crystal & case & method & remark & length of the O–H bond [Å] & length of the O–Ti bond [Å] & r(O_surf–Ti_ads) [Å] \\
\hline
anatase TiO$_2$(001) hydroxylated to 4.7 terminal OH groups/nm² & surface O atom (bonded to H and Ti, and to Ti of the adsorbate; 0.4 Å above the adsorbate-free surface's top heavy atom) beside the adsorbed product of the step O-H* + Ti(OMe)4 → O-Ti(OMe)3* + MeOH, adsorbed at a surface density of 0.78 × 10¹⁴ per cm² & r2SCAN+rVV10 & the real surface's full reconstruction is left out; the product may have lower forms & 0.96 & 1.98 & 2.00 \\